First-principles data

Within PBEsol ΔSCF on r²SCAN+rVV10 geometries, a surface Rh atom (bonded to 9 Rh, and to C of the adsorbate; level with the adsorbate-free surface's top heavy atom; one of 3 alike) beside reacted GaMe3 (split into CH3Ga (on Rh) and 2 × CH3 (on Rh)) on bare Rh(111) surface (surface coverage 1.01 nm⁻²) (remark: its lab check passed, but had no case like this; other products may be lower) is found to have a core-level Rh 3d5/2 binding energy (from the Fermi level, calibrated to one measured line) of 306.96 eV and a core-level Rh 3d5/2 binding-energy shift (relative to the substrate's own line) of -0.25 eV.